low-density non-crystalline InGaZnO$_4$ (mass density 5.24 g/cm³), Ga atom (bonded to 4 O at 1.81 to 1.85 Å), defect-free, quenched sample 1 by LAK on r2SCAN geometries (remark: such values missed their lab check; a learned potential made the glass) → quadrupole coupling C_Q of ⁷¹Ga 13.5 MHz